Calculated properties

At the r²SCAN+rVV10 level, a gain peak (mostly the symmetric C-H stretch of CH3 bonded to N; the lower in wavenumber of 2 such) in the infrared difference spectrum (after less before, reacting groups only, field normal to the surface, 20 cm-1 line width) of the step O-H* + SiMe2(NMe2)2 → O-SiMe2(NMe2)* + HNMe2 on hydroxylated (-111)-oriented monoclinic HfO2 surface with 2.3 × 10¹⁴ terminal and 2.3 × 10¹⁴ bridging OH per cm² (1.3 nm² supercell) (remark: not checked against measurements; the product may have lower forms) shows an increase in IIR per cell, reported as one line of the same peak amplitude of 25 km/mol. At the B3LYP-D4/C-PCM level, the intermediate in the aqueous cleavage of the Si-H bond of Si(SiH3)2(OH)-H (a cluster model of silicon) by HF2⁻ (3 further explicit waters, etchant at 1 mol/L, associative path; at this point: adduct) shows a length of the Si–H bond to the leaving group of 1.485 angstrom, an internuclear separation R(Si–F) of the new bond of 1.897 angstrom and an angle subtended at the central atom by the added group and the leaving group of 86 deg. According to r²SCAN+rVV10, a Cl atom (in Cl3Hf; bonded to Hf; accepting an H bond from O; one of 3 alike) of reacted HfCl4 (split into Cl3Hf (on O) and Cl (with no bond to the surface)) on AlN(0001) with 0.75 ML OH and 0.25 ML H2O together capping every top Al atom (adsorbed at an areal density of 1.00/nm²) (remark: the slab has an unscreened polarization field; the surface is metastable, as it has a lower form; other products may be lower) has a bond length d(Cl-Hf) of 2.40 angstrom, a r(H···A) as hydrogen-bond acceptor from O–H of 2.16 angstrom and a vertical distance above the highest heavy atom of the adsorbate-free surface of 2.6 angstrom. At the r²SCAN-D4/SMD//B3LYP-D4 level, Ge-H oxidation of GeH(GeH3)F-H (Ge cluster model) by CH3COOOH(aq) (extra explicit H2O: 3, etchant: 1 mol/L, reaction type: multistep oxidation) (remark: this method missed its lab check) shows a Gibbs free energy of association of the separated reactants into the reactant complex at 25 °C of 23.0 kJ mol⁻¹, a free energy of the adduct intermediate relative to the isolated reactants at 25 °C of 23.1 kJ mol⁻¹, a Gibbs energy of the second transition state relative to the separated reactants (Ge-O forms, H-O forms, Ge-H breaks and O-O breaks, 25 °C) of 65.9 kJ/mol and a Gibbs free energy of the product complex relative to the separated reactants at 25 °C of -354.8 kJ mol⁻¹. According to transition-state theory on rev-vdW-DF2//r²SCAN+rVV10 (no better than guessing on published processes), the initial uptake of tetrakis(dimethylamido)hafnium after the inhibitor butanethiol (100 Pa; a layer with a one-molecule gap in each cell wherever it stays) on pristine Cu(110) compared to a-HfO2 with a surface OH density of 6.7 per nm² (precursor partial pressure 10 Pa) (remark: this method missed its lab check on sticking probabilities; first steps on ideal surfaces, not a film's selectivity; one patch of a glass that a learned potential made; the limits are for a further step that takes 1 s or no time; this approach missed its lab check on selectivity; uptake on Cu(110) is rough; uptake on HfO2 is rough) has a lower limit of log10 of the uptake-rate ratio Cu(110)/HfO2 at 150 °C of -28.1, a lower limit of log10 of the uptake-rate ratio Cu(110)/HfO2 at 250 °C of -24.5, an upper limit of log10(R_Cu(110)/R_HfO2) for uptake at 150 °C of -27.0 and an upper limit of log10(R_Cu(110)/R_HfO2) for uptake at 250 °C of -21.8. At the PBEsol level, migration of the Si interstitial in CuAu-type GaInAs2 (an ordered alloy, path: the lowest for long-range travel within one plane, charge +2) (remark: a rival form or path lies close; not checked against measurements) shows a pressure derivative of the migration barrier, dE_m/dP of 4.8 Å3, a biaxial strain sensitivity of the activation energy for migration, (001) plane, tension positive of -85 meV/%, a smallest (signed) strain coefficient of the migration barrier over all orientations, uniaxial tension along tetragonal [100] of -89 meV/% and an upper limit over orientations of the change in hopping barrier per unit tensile strain, uniaxially stressed along [100] of the tetragonal cell of 12 meV/%. According to HSE06, Co on Ga's site in wurtzite GaN in P63mc (net spin 5 μB at charge +1 and 4 μB at charge 0) has a mass-weighted lattice relaxation ΔQ between the +1 and 0 charge states of 0.89 amu^½ Å and a maximum displacement of any atom between the q = +1 and q = 0 geometries of 0.05 angstrom. At the transition-state theory with Eckart tunneling on PBE0-D3(BJ)//ωB97X-D3(BJ) level, gas-phase protolytic ligand exchange between Rh(CH2CHCH2)3 and (CH3)3CNH2 forming Rh((CH3)3CNH)(CH2CHCH2)2 and CH3CHCH2 (remark: the same calculation in ωB97M-V missed its lab check on rates) shows a log10 of the high-pressure-limit rate constant (cm³ molecule⁻¹ s⁻¹) at 100 °C of -27.4, a log10 of the high-pressure-limit rate constant (cm³ molecule⁻¹ s⁻¹) at 200 °C of -25.1, a log10 of the high-pressure-limit rate constant (cm³ molecule⁻¹ s⁻¹) at 300 °C of -23.5 and a log10 of the high-pressure-limit rate constant (cm³ molecule⁻¹ s⁻¹) at 400 °C of -22.4. According to transition-state theory on HSE06-D3(BJ)//r²SCAN+rVV10, H2 adsorbed on methylated amorphous SiO2 (a model of SiOCH), with 2.8 Si-CH3 and 1.4 OH per nm², carrying the product of O-H* + Ru(EtCp)(dmpd) → O-Ru(EtCp)* + Hdmpd (1.45 nm² surface unit cell) (remark: not checked against measurements; one patch of a glass that a learned potential made; the precursor's own reaction is doubtful; the slab may have a lower form) has an activation energy for molecular desorption from the Arrhenius equation at 250 °C of 0.43 eV, a log10 of the rate coefficient for molecular desorption in s⁻¹ at 150 °C of 10.1, a log10 of the rate coefficient for molecular desorption in s⁻¹ at 250 °C of 11.1, a log10 of the rate coefficient for molecular desorption in s⁻¹ at 350 °C of 11.8 and a log10 of the rate coefficient for molecular desorption in s⁻¹ at 450 °C of 12.3. According to optB88-vdW on rev-vdW-DF2 geometries, an ordered monolayer of the carboxylic acid C7H6O2 (R-COOH → RCOO* + H*, R = phenyl, H* on a surface anion) on adsorbate-free α-Al2O3(0001) (5.11 × 10¹⁴ molecules/cm², 2 per cell) (remark: not checked against measurements) has an energy of reaction per attached molecule starting from the unfunctionalised substrate and the gas (negative if downhill) of -2.73 eV. According to transition-state theory on r²SCAN+rVV10, the reaction N-WF5* + NH3 → N-WF4(NH2)* + HF (co-reactant's ligand exchange; following N-H* + WF6 → N-WF5* + HF; the grafted W is bonded to one N of the surface; one surface proton has also moved) on β-Si3N4(0001) surface with 6.0 NH2/nm² and 6.0 NH/nm² (surface cell area 1.50 nm²) (remark: this method missed its lab check on barriers; the products lie above the transition state) has a log10(k/s⁻¹) from the adsorbed state at 300 °C of 3.6 and a log10(k/s⁻¹) from the adsorbed state at 400 °C of 4.6. According to RPBE + defect scattering theory, substitutional Mn (Mn_Cu) in Cu (copper) in Fm-3m (remark: the functionals differ widely) has a dilute-limit defect resistivity per at.% of 3.21 μΩ cm per at.%. According to ωB97M-V/SMD//B3LYP-D4 with no outer waters and a literature proton hydration energy, the ionization of [In(C2H6O7P2)(OH)(H2O)3] in water to its conjugate base [In(C2H5O7P2)(OH)(H2O)3]⁻ and H⁺ (ligand, in any protonation state: 1-hydroxyethane-1,1-diphosphonate) (remark: this method missed its lab check; the method's mean absolute error on like measurements is 4.1 log units) has a −log Ka at 25 °C of 0.5 and a standard reaction Gibbs energy at 25 °C of 3.1 kJ mol⁻¹. According to rev-vdW-DF2, CH3F on the Al-terminated (110) surface of Al3Ti (remark: this method missed its lab check) has an E_ads (negative if bound) of -0.24 eV and a ΔE_form with CH4, HF and H2 gases as the energy reference of 0.87 eV. At the r2SCAN level, an O atom (bonded to 2 Ga and 2 Zn at 1.86 to 2.13 Å) in amorphous gallium-zinc oxide (2:1 Ga:Zn) (defect-free quenched configuration #1) (remark: such values missed their lab check; a learned potential made the glass) shows a ¹⁷O quadrupole coupling constant (C_Q) of -1.81 MHz and an asymmetry parameter of the nuclear quadrupole interaction of 0.49. According to r2SCAN, a gallium dangling bond back-bonded to three nitrogen atoms near the interface of Al2SiO5 with the (0001) surface of GaN (Al2SiO5/Ga-polar GaN(0001) interface 1, 0.8 Å away on the GaN side, EF = EV(GaN), relative to H2 molecules) (remark: one site in one model; not checked against measurements) has a formation energy relative to the H-passivated site (q = +1) of -1.41 eV, a formation energy relative to the H-passivated site (q = 0) of 0.82 eV and a formation energy relative to the H-passivated site (q = -1) of 3.73 eV. According to optB88-vdW//rev-vdW-DF2, the reaction C2H6* → 2 CH3* on N-terminated ε-TaN(10-11) (remark: not checked against measurements) has an energy of reaction with all species adsorbed separately of -0.82 eV. According to r2SCAN, an O atom (bonded to 4 In; 3.78 Å from the defect) at interstitial H (charge +1; as a hydroxyl; nearest metals In at 2.4 Å, In at 2.6 Å, In at 2.7 Å, Zn at 2.7 Å and In at 3.1 Å) in amorphous InGaZnO_x (In/Ga/Zn molar ratio 4/1/1) (remark: not checked against measurements; a learned potential made the glass; without the cell's charged background, about 0.2 eV higher per unit of positive charge; with the core hole its sign may differ) has a ΔEB(O 1s, initial state) with respect to the pristine-film O average of 0.04 eV and an O 1s binding energy shift in the initial-state approximation, relative to the same atom without the defect of 0.23 eV. According to HSE06, Mo replacing C (Mo_C) in zincblende silicon carbide (chemical potentials referenced to the elemental phases) (remark: a hybrid suits this metal reservoir poorly; not checked against measurements) has a formation energy with the Fermi level at midgap of 7.23 eV, a preferred defect charge q with the electron chemical potential at mid-gap of 2 e, an E_form at the VBM (q = +2) of 5.00 eV, an E_form at the VBM (q = +1) of 6.18 eV and an E_form at the VBM (q = 0) of 7.98 eV. According to LAK on r²SCAN geometries, a Zn atom (neighbours O at 1.93, 1.95, 1.98 and 2.03 Å; H at 1.80 Å; nearest metal Ga at 2.74 Å; 1.8 Å from the defect) at interstitial H (charge 0; as H on metal; nearest metals Zn at 1.8 Å, Ga at 2.5 Å, Ga at 2.6 Å, Ga at 2.8 Å and Zn at 2.9 Å) in glassy InGaZnO4 (remark: a learned potential made the glass; the structure isn't a minimum in HSE06; this form is never the stable one in HSE06) has a Ns↑ − Ns↓ in the atom's PAW sphere of -0.011 electrons, a p-orbital spin population in the atom's PAW sphere of -0.001 electrons and a spin-up minus spin-down d occupation in the atom's PAW sphere of 0.073 electrons. According to PBE0-D3(BJ), the gas-phase reaction GaH2(NHtBu) → GaH + tBuNH2 (remark: not checked against measurements) has a ΔH^‡(298 K), single step of 235.6 kJ mol⁻¹ and a single-step entropy of activation, ΔS‡, at 298 K and 1 bar of 9 J/(mol K). At the r²SCAN+rVV10 with PBEsol's Born charges and ε∞ level, a rutile cell of 16 TiO2 formula units in which 1 Al and 1 V occupy Ti sites (minimum-energy arrangement among those tried, cell and ions relaxed to zero stress, Cm, a ≤ b along the undistorted rutile axes, single-domain state, fixed cell, 0 K) (remark: this method missed its lab check; the cell is polar, so this may be a frozen ferroelectric's response; undoped rutile TiO2 comes out much too soft) shows a secant permittivity along c between ±1 MV/cm of 168, a P_ind (1 MV/cm, c axis, stiffer polarity) of 14.49 μC/cm2, a charged energy density at 1 MV/cm along c, in the less polarisable sense of 6.82 J/cm³, a polarization change ΔP from 0 to 1 MV/cm along the softer of the ±c directions of 15.07 μC/cm2 and a stored energy density at 1 MV/cm along c (softer field polarity) of 6.97 J/cm³. According to HSE06 on r²SCAN+rVV10 geometries, polar o-Hf0.5Zr0.5O2 with 6.25% of the cations replaced by Sc and 1.56% of the O sites left vacant as compensation (Hf15Zr15Sc2O63 SQS supercell, one configuration, matched to the polar phase's (111) plane at +3% biaxial strain, own lowest-energy orientation) (remark: not checked against measurements) has a highest occupied energy level vs. that of the ferroelectric Pca2_1 film, aligned on the anions of 0.00 eV and a CBO with respect to the polar Pca21 film, aligned at the anions of 0.00 eV. At the r2SCAN level, Si on O's site in HfZrO4 in P21 (an ordered alloy, on the 2a site with 2 Zr + 1 Hf + 1 O neighbours at a mean 2.21 Å) shows a d_min(Si–O), q = 0 of 1.80 angstrom, an off-centre displacement of the Si atom at charge 0 of 0.90 angstrom, a d_min(Si–Zr), q = -2 of 2.38 angstrom and an off-centre displacement of the Si atom at charge -2 of 0.76 angstrom.